First-principles data

Formula & System & Functional & Remark & Most stable charge state from VBM to CBM of ML MoS$_2$ [e] \\
\hline
interstitial H near the interface of amorphous Al2O3 on monolayer MoS2 & 0.4 Å into the amorphous Al2O3 from interface 1, bonded to 1 O at charge +1, bonded to 1 S at charge -1 & HSE06+D3(BJ) & one site in one model; shallow levels aren't counted & 1 \\
interstitial H atom close to the interface of amorphous SiO$_2$ with single-layer MoS$_2$ & at a depth of 0.4 Å inside the single-layer MoS$_2$ measured from interface 2, with 1 O bond(s) in the +1 charge state and 1 S bond(s) in the -1 charge state & TASK & one site in one model; shallow levels aren't counted & 1 \\